First-principles data

With PET-OMAD-S (machine-learned potential), we obtain for Ba2AgCu (P21/m, #11) a B0 of 23 GPa.
With DFT (r2SCAN), we obtain for a neutral vacancy on the Cd sublattice (VCd) (site 2 of 4) in Cd2SSe (Cm, #8) (32-atom cell, chemical potentials of the pure elements) a ΔEf of 4.30 eV.
With hybrid DFT (HSE06), we obtain for Ba substituting for Cs in Cs2AgAuTe2 (P-6m2) (1 in 8) a computed electronic gap between occupied and empty levels of 0.000 eV.
Calculations on a freestanding sheet of HfSnS2Te2 (P2/m, #10) (1-layer-thick film) with DFT (LDA) yield a D(E) averaged from about 0.2 eV below to about 0.2 eV above EF of 0.148 states/eV per atom.
Calculations on the (100) surface plane of Mg2LaZn2 (I4/mmm, #139) (thickness t = 4.3 Å) with rMS-RPBEl yield a WF of 3.24 eV.
Calculations on Ag8Ga3 (C2/m, #12) with MACE-MPA-0 (machine-learned potential) yield a formation enthalpy of -0.03 eV per atom.
With DFT (r2SCAN), we obtain for PtNi6AgAl8 (Cmmm) a unit-cell edge length a of 5.803 Å, a lattice parameter b of 24.25 Å and a cell parameter along the c axis of 2.863 Å.
Calculations on Sb substituting for Sn in K2PbSn2Se4 (C2/m) (1 in 12) with hybrid DFT (HSE06) (remark: doubtful: it includes the strain energy of another functional's geometry) yield a ΔE_sub of 1.24 eV.